Calculated properties

[r2SCAN molecular dynamics] fluorinated α-Al2O3(0001), with 15.3 bridging F per nm², then modified (O replaced by 2 F: 2.2 per nm²), recoil ejection of AlF from the surface, individual trajectory after a 13.36 eV surface-normal kick toward the vacuum on AlF as a whole, linked to the slab by 4 Al–F bonds, its Al located 1.34 Å below the uppermost atom, 1.37 nm² cell at 0 K: net potential-energy increase ΔEp after 7.25 fs = 1.61 eV, net potential-energy increase ΔEp after 14.82 fs = 3.89 eV, net potential-energy increase ΔEp after 23.25 fs = 5.79 eV, net potential-energy increase ΔEp after 35.69 fs = 6.57 eV, net potential-energy increase ΔEp after 48.05 fs = 7.16 eV, net potential-energy increase ΔEp after 61.67 fs = 7.51 eV
[harmonic transition-state theory on RPBE//rev-vdW-DF2] the reaction SiH2Cl2* → SiHCl2* + H* on Si-terminated NbSi2(10-12) precovered with 9.1 Cl per nm², 1.53 nm² cell (remark: the surface itself rearranges; the layer rearranges into a lower form than its reference; an adsorbed state may be short-lived; it may split as it lands; the layer has a lower arrangement that the search missed; counts from the reactant's rearranged layer; the top may be too high, as its layer is in a higher form than the reactant's; the search may have missed a lower arrangement of the layer; may include a further rebuilding of the surface; the barrier may be far too high, as the top wasn't joined to the reactant; no saddle, as the path falls straight to the products; the reactant is unbound in this method, so this means little): log10(k1/s⁻¹), forward step, T = 200 °C = -13.0, log10(k1/s⁻¹), forward step, T = 300 °C = -8.9, log10(k1/s⁻¹), forward step, T = 400 °C = -6.1